crystal  system  method  remark  result
low-cristobalite SiO₂(101) (single-silanol coverage: 4.9 nm⁻²)  band of the rock of CH3 bonded to C (the highest in wavenumber of 5 such; 2 modes per cell) at the reacting site after the step O-SiMe3* + [AlMe2(OiPr)]2 → O-Al2Me3(OiPr)2* + SiMe4 (earlier: SiMe3(NMe2) binds at O-H and loses NMe2 as HNMe2), A_cell = 1.6 nm²  GGA-PBEsol  not checked against measurements; the product may have lower forms; rough, from few k-points  infrared intensity per cell, sum of the two in-plane polarizations 26 km/mol
(0001) face of beta-Si₃N₄ carrying 6.0 NH₂ sites and 6.0 NH sites per nm²  band of the symmetric N-H stretch of weakly hydrogen-bonded NH2 bonded to Si (4 modes per cell) at the reacting site before the step Ru(chd)(CO)3 → Ru(chd)(CO)2* + CO (chd = 1,3-cyclohexadiene), A_cell = 1.5 nm²  rev-vdW-DF2  not checked against measurements  integrated IR absorption intensity per cell, polarised along the surface normal 0.2 km/mol